crystal  space group  system  method  remark  substitution energy E_sub [eV]
LaCu2Si2  I4/mmm  As substituting for Si, 1 in 10  revPBE+D3(BJ)  doubtful: it includes the strain energy of another functional's geometry  -0.38
2H-PbI2  P-3m1  Bi substituting for Pb, under -0.75% of biaxial strain in the (0001) plane, 1 in 9  PBE+D3(BJ)  -  1.86
TiSSe  -  Cl replacing S in a sheet, 1/12 substitution  PET-OMat-S (machine-learned potential)  -  -0.87
trigonal InGaBAs₃  P3m1  Sn replacing As (next to 3 B and 1 Ga), 1/12 substitution  PET-OMat-S (machine-learned potential)  -  -0.01
delafossite copper indium oxide  -  Mg replacing In, 1/7 substitution  GGA-PBEsol  doubtful: it includes the strain energy of another functional's geometry  -1.75
Au2O3  Fdd2  F substituting for O (2-fold site), 1 in 18  GGA-PBEsol  doubtful  -0.49
In2Ga2SSe3  P3m1  Zn substituting for In (next to 1 Ga and 3 Se), 1 in 8  GGA-PBE  doubtful: it includes the strain energy of another functional's geometry  0.54
triclinic Bi₄Sb₂STe₈  P-1  Sn replacing Bi (next to 2 S and 4 Te), 1/8 substitution  DFT-LDA  doubtful: it includes the strain energy of another functional's geometry  0.11
trigonal HfNbS₄  P-3m1  Ta replacing Nb, 1/4 substitution  PBE+D3(BJ)  -  -0.07
monoclinic TaSi₃C₂Ge₂  Cm  Al replacing Si (site 1 of 3), 1/9 substitution  MACE-MPA-0 (machine-learned potential)  -  0.01
monoclinic Sn₂Si₃  C2/m  Sb replacing Sn (next to 1 Si and 3 Sn), 1/12 substitution  r2SCAN meta-GGA  -  0.38
ZrV2  I41/amd  Na substituting for Zr, under +2.4% of biaxial strain in the (001) plane, 1 in 8  PET-OMat-S (machine-learned potential)  -  3.06
MgZnO2  P4/mmm  Cu substituting for Mg, 1 in 8  GGA-PBEsol  -  5.18
rocksalt hafnium(IV) carbide  Fm-3m  O replacing C, 1/16 substitution  MACE-MPA-0 (machine-learned potential)  -  -3.97
tetragonal YTi₂Ga₄  I4/mmm  Al replacing Ga, 1/16 substitution  PET-MAD-S 1.6 (machine-learned potential)  -  0.19
cubic NaLi₇O₄  P-43m  Cd replacing Na, 1/4 substitution  GGA-PBEsol  doubtful: it includes the strain energy of another functional's geometry  3.00
orthorhombic SnGe₇  Pmm2  Sb replacing Sn, 1/4 substitution  PET-OMat-S (machine-learned potential)  -  0.22
trigonal GeSi₁₁  P3m1  Bi replacing Ge, 1/4 substitution  DFT-LDA  -  1.59
2H beta-gallium monoselenide  -  Cd replacing Ga, 1/16 substitution  optB88-vdW  doubtful: it includes the strain energy of another functional's geometry  0.94
indium mononitride (InN)  -  O replacing N, 1/18 substitution  r2SCAN meta-GGA  -  -2.47
tetragonal LuSi₂NbO₈  I-4m2  Fe replacing Si (site 1 of 2), 1/6 substitution  GGA-PBEsol  -  5.98
hexagonal TaWSe₄  P-6m2  As replacing Se (next to 3 W), 1/16 substitution  PBE+D3(BJ)  -  1.49
hexagonal HfZr  P-6m2  Mo replacing Zr, 1/18 substitution  GGA-PBE  -  1.06
AlN  F-43m  Sc substituting for Al, 1 in 27  GGA-PBE  -  0.26